First-principles data

O-covered W(110) prepared by dosing 30 L of O2 at 200 K | kinetic Monte Carlo on PET-MAD (a learned potential) | oxygen coverage 0.81 ML
O adlayer formed by exposing a monolayer of Pt on Ir(111) to 1000 langmuir of O2 at 250 K | kinetic Monte Carlo on the mean of r2SCAN and BEEF-vdW | oxygen coverage 0.00 ML